DFT results

crystal	symmetry	system	theory	remark	net moment [μB per atom]
orthorhombic Ga2Ag3Fe3	Pmmm	-	DFT-PBE	-	0.9
hexagonal VTi6SiC4	P-6m2	under biaxial strain of +2% in the (10-10) plane	DFT-PBEsol	-	0.1
Bi3Fe2AlO9	Cmmm	-	DFT-PBEsol	-	0.4
BaNi2Sb2O8	R3	-	PW91	-	0.0
O3-lithium chromium oxide	-	-	DFT-r2SCAN	not the ground state	0.8
cubic manganese telluride	Fm-3m	biaxially strained by +1.5% in the (111) plane, cell otherwise fixed	DFT-PBEsol	not the ground state	2.2
PdCo5	P-6m2	-1.2% biaxial strain in the (11-20) plane	DFT (LDA)	-	1.4
monoclinic CoMnAs4	P2/m	under biaxial strain of -2% in the (001) plane	DFT (LDA)	-	0.1